| crystal | space group | case | theory | result |
|---|---|---|---|---|
| TaZrHfTe₆ | Cm | - | DFT-LDA | density of states within about 0.4 eV of the Fermi energy 0.480 states/eV per atom |
| LuRbO₂ | P6₃/mmc | - | GGA-PBEsol | formation energy per atom -2.75 eV per atom |
| Al₄MgSr | P3̄m1 | Ag substituting for Mg (Ag_Mg), 1 in 9 | r²SCAN | lattice parameter along the a axis 4.602 angstrom; lattice parameter c 7.305 angstrom; doped-site bond distance d_avg, averaged over the 12 nearest neighbours 3.018 angstrom; per-atom volume change ΔV/V_0 -0.616 % |
| CuCeOS | P4/nmm | - | GGA-PBEsol | maximum spin magnetic moment on a single atom 0.860 Bohr magnetons |
| (100) Sc₂GeTe₄ surface | I4̄m2 | 8.7 Å film | r²SCAN | nearest-neighbor distance averaged over all atoms 2.800 angstrom; film thickness (nucleus to nucleus) 6.931 angstrom; smallest interatomic separation 2.669 angstrom |
| (110) Ti₃Ba₂Se₈ surface | C2/m | 19.8 Å film | r²SCAN | electron affinity 3.76 eV |
| (112̄0) ordered Ba₀.₅Sr₀.₅PdP surface | P3̄m1 | 6.2 Å film | r²SCAN+SOC | E_surf 0.99 J/m² |
| ordered Ba₂InTe₁.₅Se₂.₅ | P1 | - | PET-OMAD-S (machine-learned potential) | Voigt–Reuss–Hill shear modulus 12.78 GPa; Young's modulus E in the Hill approximation 33.36 GPa; ω_max(Γ) of the simulation cell 219.6 1/cm; Poisson's ratio (Voigt–Reuss–Hill average) 0.305; polycrystalline longitudinal sound velocity 2.850 km/s; polycrystalline transverse sound velocity 1.510 km/s |
| SnTi₃ | I4/mmm | - | r²SCAN+D3(BJ) | formation energy per atom -0.34 eV per atom |
| Mg2GeSe4 | I-42m | (101) surface, 15.7 Å film | GGA-PBEsol | E_surf 0.31 J/m² |
| MoSi2-type AlAu₂ | - | Zn substituting for Al (Zn_Al), 1 in 16 | r²SCAN | ΔE_sub 0.52 eV |
| Cs2ThCl6 | Fm-3m | Rb substituting for Cs, 1 in 8 | HSE | calculated maximum gap around the Fermi energy 6.494 eV; calculated gap between the highest occupied and lowest unoccupied levels 6.494 eV |